crystal  space group  system  method  remark  net magnetic moment [μB per atom]
Ni3In  P63/mmc  +3% biaxial strain in the (11-20) plane  HISS  doubtful: the cell isn't fully relaxed  0.46
GaAlMn2LaGe  P4mm  -  PBEsol+SOC  -  0.24